Calculated properties

(101)-oriented alpha-cristobalite SiO₂ with a silanol number of 4.9 OH/nm2 (all single silanols), reaction O-Al(iBu)2* → O-AlH(iBu)* + Me2C=CH2 (β-hydride elimination; following O-H* + Al(iBu)3 → O-Al(iBu)2* + isobutane; the grafted Al is bonded to one O and one OH of the surface), A_cell = 1.63 nm²; rev-vdW-DF2//r2SCAN+rVV10 (remark: not checked against measurements; a higher saddle may lie on the way; the path ends above the lowest product, and the step's own rise may be far lower); overall barrier for reaction and desorption, taken as the largest uphill energy difference from any earlier to any later state: 1.87 eV
hydroxylated α-Al2O3(0001), with 15.3 bridging OH per nm², reaction OH* + aniline → NHPh* + H2O (surface group's replacement), 1.37 nm² cell; HSE06-D3(BJ)//r2SCAN+rVV10 (remark: not checked against measurements; a higher saddle may lie on the way; a lower path may exist; the path ends above the lowest product, and the step's own rise may be far lower; the product isn't quite the equation's); energetic span of the reaction path, desorption included (largest rise from any state to a later one): 3.37 eV
chlorine ingress at the Al/Ru-terminated (110) face of RuAl, 1.3 Cl/nm², surface → subsurface (2.15–4.3 Å), most stable sites; RPBE on rescaled rev-vdW-DF2 geometries (remark: not checked against measurements; the saddle leads to a state with a displaced host atom); overall barrier height excluding zero-point energy: 6.77 eV
hydroxylated β-Ga₂O₃(010) with a terminal-OH coverage of 5.8 per nm² and a bridging-OH coverage of 5.8 per nm², reaction O-H* + SnBr4 → O-SnBr3* + HBr (first ligand exchange), in-plane supercell area 1.37 nm²; rev-vdW-DF2//r2SCAN+rVV10 (remark: r2SCAN+rVV10 missed its lab check on barriers; a higher saddle may lie on the way; a lower path may exist; the path ends above the lowest product, and the step's own rise may be far lower); energetic span of the reaction path, desorption included (largest rise from any state to a later one): 1.45 eV
amorphous HfO₂ film surface carrying 6.7 fluorine atoms per nm², ligand transfer F* + Al(CH3)3 → CH3* + AlF(CH3)2, which hands CH3 to a top Hf atom (originally bonded to 5 F and 1 O), 1.19 nm² slab cell; r2SCAN+rVV10 (remark: this method missed its lab check on barriers; a higher saddle may lie on the way; a lower path may exist; a more strongly bound state lies off this path; one patch of a glass that a learned potential made; the surface is metastable, as it has a lower form); effective barrier including desorption, defined as the largest rise from any state to a later state: 1.67 eV
outward O diffusion at TiSi(210) (Si/Ti termination), axes b < c < a, the most weakly bound atom of an adsorbed layer of 10.3 O atoms/nm² (10 per cell), with the others left on the surface, from its most stable site 2.15 to 4.3 Å deep to that up to 2.15 Å deep; r2SCAN+rVV10 on rescaled rev-vdW-DF2 geometries (remark: not checked against measurements); overall barrier height excluding zero-point energy: 0.57 eV
sulfur ingress at the Si/Ti-terminated (0001) face of Ti₅Si₃, from the most stable adsorbed state of S to its most stable absorbed state at depth ≤ 2.15 Å, at 2.1 atoms/nm²; BEEF-vdW on rescaled rev-vdW-DF2 geometries (remark: not checked against measurements); overall barrier height excluding zero-point energy: 3.07 eV
β-Si₃N₄(0001) surface with 6.0 NH₂/nm² and 6.0 NH/nm², reaction N-H* + V(NMe2)4 → N-V(NMe2)3* + HNMe2 (first ligand exchange), in-plane supercell area 1.50 nm²; rev-vdW-DF2//r2SCAN+rVV10 (remark: r2SCAN+rVV10 missed its lab check on barriers; includes a rearrangement after desorption); energetic span of the reaction path, desorption included (largest rise from any state to a later one): 1.42 eV
LaF₃ (0001), ligand transfer F* + AlCl(CH3)2 → Cl* + AlF(CH3)2, which hands Cl to a top La atom (originally bonded to 9 F; already with 1 Cl in place of as many F), 1.33 nm² slab cell; ωB97M-V//r2SCAN+rVV10 (remark: r2SCAN+rVV10 missed its lab check on barriers; a higher saddle may lie on the way; a lower path may exist; a more strongly bound state lies off this path; other bonds change too; the ligand ends on another atom; the products lie above the transition state; the saddle covers only part of the step; the saddle may be that of another motion); effective barrier including desorption, defined as the largest rise from any state to a later state: 1.44 eV